compound & case & method & closest Cu-Al approach [Å] & closest Cu-Sc approach [Å] & change in grain boundary normal expansion with respect to the clean boundary [Å] \\
\hline
Cu on the Al site at the Σ5 (310)[001] symmetric tilt grain boundary of L1_2 Al3Sc & GB solute coverage = 0.95 atoms nm⁻² & r2SCAN & 2.55 & 3.09 & -0.05 \\